Simulation summary

Task: estimate the r2SCAN result for anhydrous calcium sulfate [No. 180].
Answer: ν of the strongest IR band 1102 cm-1, I$_{IR}$ of the strongest band 1391 km/mol, total integrated IR intensity 3536 km/mol and maximum polar-mode LO frequency ω$_{LO}$ 1231 cm-1